Calculated properties

Formula & Symmetry & System & Functional & Result \\
\hline
AlGaSe3 & Cmc2_1, No. 36 & - & G0W0 with spin-orbit coupling & calculated band gap 3.02 eV \\
Sr15LaAcHf15O48 & P1 & compare: mixture & PBEsol against the same mixture relaxed again & PBEsol decomposition energy ΔE_decomp (compound minus competing-phase mixture) 16 meV atom⁻¹ \\
RbNaSr2Ru6As6 & P4mm & - & r2SCAN+rVV10 & bulk elastic modulus 51 GPa \\
Ni6ZrHf & Fm-3m, No. 225 & - & GGA-PBEsol & volume per atom 12.6 Å^3/atom \\